{"compound": "Ca2NiAuN", "space_group": "P4/mmm", "method": "r2SCAN", "remark": "doubtful: the average over energy may be far from the value at the Fermi level itself, and can even change the other way", "near-Fermi-level density of states (DOS, window half-width ≈ 0.2 eV) [states/eV per atom]": 0.463}